Simulation summary

According to r²SCAN, orthorhombic zinc germanium nitride (ε_[100] = +2.25%, uniaxial) has a mean electron mass of 0.19 electron masses.
According to GGA-PBEsol, alpha-strontium metasilicate in C2/c, #15 ((010) biaxial strain, ε = -1%) has a mean electron mass of 0.46 electron masses.
According to HSE, N-Nb2O5 in C2/m (-1.2% biaxial strain in the (001) plane) has a mean electron mass of 0.70 electron masses. When unstrained Nb2O5 (phase not stated) is measured, the electron mass is 3 m_e (density-of-states).
At the MS-B86bl level, CaMgPH in P6₃mc, #186 shows a mean electron mass of 0.54 electron masses.
At the GGA-PBEsol level, ilmenite CdSnO3 in R-3 (+2.4% uniaxial strain along [1-100], other dimensions held) shows a mean electron mass of 0.16 electron masses.
At the HSE level, AgCuBrI in P3m1, #156 shows a mean electron mass of 0.23 electron masses.
At the rVV10 level, C₂H₆Cl₅TaTe in Cmc2₁, #36 (remark: doubtful) shows a mean electron mass of 4.50 electron masses.
At the vdW-DF2 level, wolframite indium tantalate in P2/c, #13 (ε_[100] = -2%, uniaxial) shows a mean electron mass of 1.04 electron masses.
According to r²SCAN, AgZnPO₄ (silver zinc phosphate) in I4̄, #82 has a mean electron mass of 0.45 electron masses.
According to rev-vdW-DF2, BSe (boron monoselenide) in Fmm2, #42 (remark: doubtful) has a mean electron mass of 0.37 electron masses.
According to r²SCAN, YAlN₂ in C2/m, #12 (keeping the YScN₂ lattice) has a mean electron mass of 0.45 electron masses.
According to DFT-LDA, KMg₄PAs₂ in P4/mmm, #123 has a mean electron mass of 0.37 electron masses.
At the r²SCAN+rVV10 level, IrTe₆Br₃ in R3̄c, #167 (+1.5% uniaxial deformation along [0001], cell otherwise fixed) shows a mean electron mass of 0.36 electron masses.
At the HSE06+D3(BJ) level, β-tetrathiafulvalene (C₆H₄S₄) (1.5 GPa) (remark: doubtful) shows a mean electron mass of 2.18 electron masses.
According to HSE06+D3, C₅₁H₃₃Cl₃O₄S₄ in P1, #1 (2 GPa) (remark: doubtful) has a mean electron mass of 4.47 electron masses.
According to r²SCAN, Mg₂CdZnS₄ in P3m1, #156 ((0001) biaxial strain, ε = +1.2%) has a mean electron mass of 0.24 electron masses.